Simulation summary

TaN(100) [Fm-3m, #225], 15.4 Å slab, with a stepped cut in a cell of 3.11 × 6.22 Å, on one of the slab's two faces, for the Ta atom 0.28 Å below the outermost atom
functional: r2SCAN
remark: in r2SCAN the structure is unstable, or nearly so, even before it's strained; may depend on the slab's thickness; r2SCAN probably overstates the clean faces' magnetism; the clean faces are a reconstruction, which may need heat to form; the slab has begun to turn into another phase
Bader charge: 1.33 e
minimum Ta-N distance: 2.225 Å

SrO [Fm-3m], (110) surface, 16.4 Å slab, with a stepped cut in a cell of 5.16 × 7.30 Å, for the Sr atom 1.69 Å below the outermost atom
functional: r2SCAN
Bader charge: 1.52 e
minimum Sr-O distance: 2.384 Å

MgO [Fm-3m], (111) surface, 17.0 Å slab, with a stepped cut in a cell of 5.93 × 5.93 Å at 60°, on one of the slab's two faces, for the Mg atom 1.15 Å below the outermost atom
functional: r2SCAN
remark: may depend on the slab's thickness
Bader charge: 1.64 e
minimum Mg-O distance: 1.917 Å

InP(100) [F-43m, #216], 20.7 Å slab, with a stepped cut in a cell of 5.91 × 5.91 Å, for the In atom 1.82 Å below the outermost atom
functional: r2SCAN
remark: the clean faces are a reconstruction, which may need heat to form; may depend on the slab's thickness
Bader charge: 0.88 e
minimum In-P distance: 2.566 Å

Nb(211) [Im-3m, #229], 16.2 Å slab, with a stepped cut in a cell of 2.86 × 9.34 Å, for the outermost Nb atom
functional: r2SCAN
remark: r2SCAN probably overstates the clean faces' magnetism
Bader charge: -0.15 e
nearest-neighbor Nb-Nb distance: 2.677 Å

TiO2(101) [P42/mnm, #136], rutile-type structure, 17.4 Å slab, cut between atomic planes 0.97 Å apart, with O outermost on both sides, reconstructed in a cell of 5.46 × 9.19 Å, for the outermost O atom
functional: r2SCAN
remark: may depend on the slab's thickness
Bader charge: -1.03 e
minimum O-Ti distance: 1.778 Å